Simulation summary

Calculations on ordered HgSe0.8Te0.2 [R3m, rhombohedral] with Stillinger-Weber (force field) yield a shear modulus (Hill average) of 17.07 GPa, a Young's modulus (Hill average) of 45.85 GPa, an elastic constant C11 of 72.20 GPa, an elastic constant C12 of 37.07 GPa, an elastic constant C13 of 35.28 GPa and an elastic constant C33 of 78.02 GPa. With PET-OMat-S+D3(BJ) (machine-learned potential), we obtain for Bi4Te4I3Cl [Cm] a shear modulus (Hill average) of 11.35 GPa, a Young's modulus (Hill average) of 28.84 GPa and a Poisson's ratio (Hill average) of 0.271.